Simulation summary

Within r2SCAN, an In atom (bonded to 5 O; 2.86 Å from the defect) at an O vacancy holding two H (charge 0; as two H on metals; the missing O was bonded to 2 In and 1 Ga; nearest metals Ga at 1.8 Å, In at 2.3 Å, Zn at 2.8 Å, In at 2.9 Å and Zn at 3.5 Å) in amorphous InGaZnO4 (cooled at 270 K/ps) (remark: such values missed their lab check, which had only other elements; a learned potential made the glass; includes a lasting rearrangement of the glass; the sign means little, as η is near 1) is found to have a ¹¹⁵In NMR quadrupolar coupling parameter C_Q of 163 MHz and an asymmetry ηQ of the quadrupole coupling tensor of 0.98.